DFT results

crystal & method & density of electronic states g(E) within roughly 0.2 eV on either side of the Fermi level [states/eV per atom] & ⟨v$_F$⟩ [10⁵ m/s] \\
\hline
3R-NbS$_2$ & rev-vdW-DF2 & 0.899 & 2.327 \\